First-principles data

Calculations on hexagonal ScSH (space group P-6m2) with HSE06 yield a V/N of 12.4 Å3/atom.